Computed values

fluorinated monoclinic-phase ZrO2(-111) in a rearranged configuration with surface fluorine, at an adsorbed HF loading of 1.5/nm² (1.33 nm² cell) was studied in r2SCAN+rVV10 (remark: from a provisional projection), where its mean F-Zr ICOHP for added F bonded to 2 Zr equals -3.57 eV and its ⟨ICOBI⟩(F–Zr), added F, CN_Zr = 2 equals 0.40.